atomic sulfur adsorbed on the Si–Ti-terminated (0001) surface of Ti₅Si₃, sulfur coverage of 2.1 nm⁻², most stable position by rev-vdW-DF2 => z(S) − z(top atoms of clean surface) 1.44 Å, shortest d(S–Ti) 2.39 Å, q_Bader(S) -1.03 e